Calculated properties

compound; space group; case; theory; E_form [eV]
MoPd12Sn3; P4/mmm; neutral vacancy on the tin sublattice (site 1 of 2), 32-atom cell, from the pure elements; r²SCAN; 2.87